Simulation summary

Sc4C3 (space group I-43d) was studied in r2SCAN, where its median energy of the optical transitions equals 3.068 eV.

Within HSE06, SnCaBa (space group Pnma, no. 62) is found to have a calculated band gap of 0.61 eV.

ZrMgK2Se3S (space group Pm, no. 6) was studied in QSGW, where its calculated band gap equals 2.45 eV.

Within PBEsol, Cu3Ti (space group Pmmn, no. 59) is found to have a volume of 12.4 Å³/atom.

Within PET-OMat-S (machine-learned potential), ordered InAl0.5Ga2.5BP5 (space group Cm, no. 8) is found to have a volume of 20.0 Å³/atom.

HgK2SeTe (space group P2_1/m, no. 11) was studied in HSE06, where its lattice constant a equals 8.512 Å, its lattice constant b equals 4.567 Å, its lattice constant c equals 10.43 Å, its density equals 4.172 g/cm³, its mean distance to the nearest neighbour equals 2.865 Å and its β of the conventional cell equals 107.6 °.

A Se dopant on an O site (site 3 of 4) in Bi5Fe2O12 (space group P-1, no. 2) (1 in 24) was studied in HSE06 (remark: not the ground state), where its net spin moment of the cell equals 14 μB.

A Ge dopant on an Al site (next to 1 As and 3 P) in Al3Ga3P5As (space group P2, no. 3) (1 in 6) was studied in HSE06 (remark: doubtful: it includes the strain energy of another functional's geometry), where its substitution energy equals 2.36 eV.

A neutral Rb-site vacancy (site 1 of 2) in SnThRb2S4 (space group P2/m, no. 10) (32-atom cell, from the pure elements) was studied in r2SCAN, where its defect formation energy equals 2.69 eV.

Within r2SCAN, MnAg4Au4Cu2 (space group Cm) is found to have an energy of formation of -0.06 eV/atom.

Sr4TaSbN2O6 (space group Amm2) was studied in LDA (remark: doubtful: it includes the strain energy of another functional's geometry), where its energy of mixing from Sr2TaNO3 and Sr2SbNO3 in the Cmcm structure equals -28.66 meV/atom.

Within HSE06, an Ir dopant on a Co site (site 2 of 4) in Co4Si5 (space group P2_1/m, no. 11) (1 in 16) is found to have a density of states within about 0.4 eV of the Fermi level of 0.127 states/eV per atom.